Calculated properties

The (110) facet of Pt₂ScSi (Cmcm, no. 63) (thickness t = 10.3 Å) was studied in DFT (LDA), where its workfunction equals 5.23 eV.